Calculated properties

Os$_2$Si$_2$U [I4/mmm] / r²SCAN (remark: without LO-TO splitting) / highest Γ-point phonon frequency: 442 cm⁻¹
Co$_2$O$_9$Sr$_3$Ta [C2] / r2SCAN+U and HSE06 / highest polar longitudinal optical phonon frequency: 850 cm⁻¹
AgAlMg$_2$S$_4$ [I-42m] / r²SCAN / ε$_{inf}$: 4.44 / lattice contribution to the permittivity ε$_{latt}$: 2.43 / optical refractive index: 2.11 / birefringence Δn: 0.059 / below-bandgap Fresnel reflectance: 0.127 / α$_e$: 22.4 Å³ per formula unit
CaLu$_2$O$_4$ [Pnma], 300 K / r²SCAN / frequency at which the normalised accumulated lattice thermal conductivity reaches 50%: 61 cm⁻¹ / frequency at which the normalised accumulated lattice thermal conductivity reaches 90%: 187 cm⁻¹
AlHf$_2$Ni$_2$Sb [I-42d] / r2SCAN + SOC (remark: The undoped crystal's own electrons and holes change the coefficient by 10 μV/K or more up to 10¹⁹ per cm³ at 600 K and up to 10²⁰ at 900 K, and the second set's often at heavier doping and lower temperature too. Those values, of which some even have their sign reversed, hang on the gap, and on giving electrons and holes the same relaxation time. HSE06 gives these bands a gap of 0.59 eV) / relaxation-time-normalized electrical conductivity of the undoped crystal at 300 K: 3.7e-05 ×10¹⁸ per Ω m s / relaxation-time-normalized electrical conductivity of the undoped crystal at 600 K: 0.044 ×10¹⁸ per Ω m s / relaxation-time-normalized electrical conductivity of the undoped crystal at 900 K: 0.59 ×10¹⁸ per Ω m s
CuZn2AlTe4 [I-42m], electrons / r2SCAN + SOC / Seebeck coefficient α for a doping density of 1e+18/cm³ at 900 K: -576 uV/K / Seebeck coefficient α for a doping density of 1e+19/cm³ at 900 K: -386 uV/K / Seebeck coefficient α for a doping density of 1e+20/cm³ at 900 K: -230 uV/K / Seebeck coefficient α for a doping density of 1e+21/cm³ at 900 K: -125 uV/K
AgBi$_2$O$_8$Ru [Cmmm], 600 K / r²SCAN (remark: metallic, and in good metals electrons carry most of the heat; the lattice part leaves out scattering by electrons, so may be too high) / lattice contribution to the thermal conductivity along a within one grain of size 100 nm: 3.5 W m-1 K-1 / b-axis lattice thermal conductivity of a single 100 nm grain: 2.7 W m-1 K-1 / κ$_L$ along c in a single 100 nm grain: 3.0 W m-1 K-1
Bi2NiGeO6 [R3], at 300 K / r2SCAN+U / κ$_L$ along a: 3.9 W m-1 K-1 / lattice thermal conductivity κ$_l$ in the b direction: 3.9 W m-1 K-1 / κ$_L$,c: 4.0 W m-1 K-1